We ran r2SCAN+rVV10 on S-substituted monoclinic HfO₂(-111) (3.1 O/nm² replaced, initially bare surface) (surface unit cell of 1.31 nm²) (remark: from a provisional projection) and found that its mean ICOHP of the intact Hf–O back bonds before modification, for surface Hf bonded to 1 S of the added atoms is -4.73 eV and its average Hf-O back-bond ICOHP after surface modification (unbroken bonds, surface Hf with 1 added S) is -4.82 eV.
When a rearranged form of α-cristobalite SiO2(101) with NH2, after replacing 3.7 NH2 per nm² by Cl (1.63 nm² cell) is calculated with r2SCAN+rVV10 (remark: from a provisional projection; the surface is metastable, as it has a lower form), the mean ICOHP of the intact Si–O back bonds before modification, for surface Si bonded to 1 Cl of the added atoms is -8.89 eV and the average Si-O back-bond ICOHP after surface modification (unbroken bonds, surface Si with 1 added Cl) is -8.89 eV.
We ran r2SCAN+rVV10 on a rearranged form of amorphous InGaZnO4 with OH, after replacing 0.9 OH per nm² by Cl (1.16 nm² cell) (remark: from a provisional projection; one patch of a glass that a learned potential made) and found that its mean ICOHP of the intact In–O back bonds before modification, for surface In bonded to 1 Cl of the added atoms is -3.20 eV and its average In-O back-bond ICOHP after surface modification (unbroken bonds, surface In with 1 added Cl) is -3.14 eV.
When the originally bare (0001) face of alpha-Al₂O₃ with 2.9 oxygen atoms removed per square nanometer and 2 F put in place of each (surface unit cell of 1.37 nm²) is calculated with r2SCAN+rVV10 (remark: from a provisional projection), the mean ICOHP of the intact Al–O back bonds before modification, for surface Al bonded to 1 F of the added atoms is -5.41 eV and the average Al-O back-bond ICOHP after surface modification (unbroken bonds, surface Al with 1 added F) is -5.23 eV.
We ran r2SCAN+rVV10 on rearranged, initially bare β-Ga₂O₃(010) with 2.9 O/nm² each replaced by 2 Br (surface unit cell of 1.37 nm²) (remark: a rebuilt layer, which a real surface needn't reach; from a provisional projection) and found that its mean ICOHP of the intact Ga–O back bonds before modification, for surface Ga bonded to 1 Br of the added atoms is -4.54 eV and its average Ga-O back-bond ICOHP after surface modification (unbroken bonds, surface Ga with 1 added Br) is -4.57 eV.
When (111)-oriented bixbyite In₂O₃ hydroxylated to 3.4 bridging OH per nm² and then covered with 1.1 adsorbed HF per nm² (surface unit cell of 1.78 nm²) is calculated with r2SCAN+rVV10 (remark: a rebuilt layer, which a real surface needn't reach; from a provisional projection), the mean ICOHP of the intact In–O back bonds before modification, for surface In bonded to 1 F of the added atoms is -3.59 eV and the average In-O back-bond ICOHP after surface modification (unbroken bonds, surface In with 1 added F) is -3.33 eV.
We ran r2SCAN+rVV10 on initially clean rutile TiO₂(110) with 1.7 adsorbed HF molecules per nm² (surface unit cell of 1.15 nm²) (remark: a rebuilt layer, which a real surface needn't reach; from a provisional projection; sensitive to the slab's thickness) and found that its mean ICOHP of the intact Ti–O back bonds before modification, for surface Ti bonded to 1 F of the added atoms is -4.09 eV and its average Ti-O back-bond ICOHP after surface modification (unbroken bonds, surface Ti with 1 added F) is -4.21 eV.